First-principles data

The reaction P-O + NH3 → P-NH2 + H-O of one molecule with one P-O bond in phosphosilicate glass with one P to eight Si (modelled as Si32P4O74) (at one 1.58 Å bond picked for a low transition state, with the attacked P bonded to 4 O, and the leaving O to 2 P at an angle of 132° to the bond) was studied in rev-vdW-DF2 on r²SCAN+rVV10 geometries (remark: not checked against measurements; the glass is a bond-switching model; other bonds change too), where its encounter complex energy relative to the infinitely separated molecule and glass equals -0.72 eV.
The reaction Si-N + H2O → Si-OH + H-N of one molecule with one Si-N bond in a-SiCN:H with 39 at.% H (modeled as Si₃₆N₂₂C₂₈H₅₄) (one representative 1.77 Å bond, attacked Si coordinated by 1 N and 3 C, leaving N by 3 Si at 113° and 119° to that bond) was studied in r²SCAN+rVV10 (remark: not checked against measurements; the glass is a bond-switching model), where its encounter complex energy relative to the infinitely separated molecule and glass equals -0.47 eV.
The reaction Si-C + H2O → Si-OH + H-C of one molecule with one Si-C bond in non-crystalline SiBCN with 8 atom % H (represented by Si₂₈B₂₄N₅₄C₈H₁₀) (one bond selected for low ETS, r = 1.93 Å, θ(Si–C–X) = 95°/112°/129°, nearest neighbors of attacked Si: 3 N and 1 C, of leaving C: 2 B and 2 Si) was studied in r²SCAN+rVV10 (remark: not checked against measurements; the glass is a bond-switching model; this glass's gap and easiest reactions may be those of defects), where its encounter complex energy relative to the infinitely separated molecule and glass equals -0.73 eV.
Within rev-vdW-DF2 on r²SCAN+rVV10 geometries, the reaction Si-O + HBr → Si-Br + H-O of one molecule with one Si-O bond in organosilica glass (SiCOH) with Si:CH3 = 3:2 (model composition Si₂₇C₁₈O₄₅H₅₄) (at a typical Si–O–Si linkage of 145°, breaking bond 1.61 Å, target Si bonded to 4 O, leaving O to 2 Si) (remark: not checked against measurements; the glass is a bond-switching model) is found to have an encounter complex energy relative to the infinitely separated molecule and glass of -0.39 eV.
Within PBE0-D3(BJ) on r²SCAN+rVV10 geometries, the reaction Si-O + HF → Si-F + H-O of one molecule with one Si-O bond in FSG dielectric (SiOF) with [F] = 7 at.% (Si₃₆F₈O₆₈) (at a typical Si–O–Si linkage of 130°, breaking bond 1.63 Å, target Si bonded to 4 O, leaving O to 2 Si) (remark: not checked against measurements; the glass is a bond-switching model) is found to have an encounter complex energy relative to the infinitely separated molecule and glass of 0.18 eV.
The reaction Al-O + H2O → Al-OH + H-O of one molecule with one Al-O bond in amorphous Al2SiO5 (at one 1.81 Å bond picked as typical, with the attacked Al bonded to 4 O, and the leaving O to 3 Al at angles of 110° and 115° to the bond) was studied in r²SCAN on r²SCAN+rVV10 geometries (remark: not checked against measurements; a learned potential made the glass; other bonds change too; the search is unsure in glasses with a metal), where its encounter complex energy relative to the infinitely separated molecule and glass equals -0.32 eV.
The reaction Si-O + H2 → Si-H + H-O of one molecule with one Si-O bond in hybrid organosilica glass (SiCOH) with CH₂ substituted for one in four bridging oxygens (simulation cell Si₃₂C₁₆O₄₈H₃₂) (a single 1.63 Å bond, picked for its low TS energy, between the attacked Si (bound to 3 O, 1 C) and the leaving O (bound to 2 Si, bond angle 138°)) was studied in rev-vdW-DF2 on r²SCAN+rVV10 geometries (remark: not checked against measurements; the glass is a bond-switching model), where its encounter complex energy relative to the infinitely separated molecule and glass equals -0.14 eV.
The reaction Si-C + HF → Si-F + H-C of one molecule with one Si-C bond in a-SiCN:H with 21 at.% H (modeled as Si₄₆N₃₂C₂₆H₂₈) (cleavage of one 1.96 Å bond chosen for a low-lying transition state, between an attacked Si bonded to 1 N and 3 C and a leaving C bonded to 4 Si at 85°, 110° and 132° to the cleaved bond) was studied in r²SCAN+rVV10 (remark: not checked against measurements; the glass is a bond-switching model; this glass's gap and easiest reactions may be those of defects), where its encounter complex energy relative to the infinitely separated molecule and glass equals -0.79 eV.
The reaction Si-O + NH3 → Si-NH2 + H-O of one molecule with one Si-O bond in amorphous Si2N2O (at one 1.61 Å bond picked as typical, with the attacked Si bonded to 3 O and 1 N, and the leaving O to 2 Si at an angle of 122° to the bond) was studied in r²SCAN+rVV10 (remark: not checked against measurements; a learned potential made the glass; other bonds change too), where its encounter complex energy relative to the infinitely separated molecule and glass equals 0.16 eV.
The reaction Ti-O + HF → Ti-F + H-O of one molecule with one Ti-O bond in TiO₂ glass (one scissile bond of 1.78 Å selected for a low-lying transition state, with 5 O around the target Ti and 2 Ti around the leaving O, whose other bond is at 131° to it) was studied in rev-vdW-DF2 on r²SCAN+rVV10 geometries (remark: not checked against measurements; a learned potential made the glass; other bonds change too; the search is unsure in glasses with a metal; the energy may include a settling of the glass), where its encounter complex energy relative to the infinitely separated molecule and glass equals -0.12 eV.
Within r²SCAN on r²SCAN+rVV10 geometries, the reaction Si-H + H2 → Si-H + H2 of one molecule with one Si-H bond in a-SiN:H ([H] = 20 at.%, cell composition Si₄₄N₆₂H₂₆) (one 1.47 Å bond chosen for a low-energy final state, first coordination shell 1 H + 3 N around the attacked Si and 1 Si around the leaving H) (remark: not checked against measurements; the glass is a bond-switching model) is found to have an encounter complex energy relative to the infinitely separated molecule and glass of -0.06 eV.
Within rev-vdW-DF2 on r²SCAN+rVV10 geometries, the reaction Si-H + HF → Si-F + H2 of one molecule with one Si-H bond in hydrogenated amorphous silicon-carbon alloy (a-SiC:H) with 42 at.% H (model composition Si₄₀C₄₄H₆₀) (one representative bond, length 1.51 Å, reacting Si center with 1 H and 3 C neighbors, departing H with 1 Si) (remark: not checked against measurements; the glass is a bond-switching model) is found to have an encounter complex energy relative to the infinitely separated molecule and glass of -0.30 eV.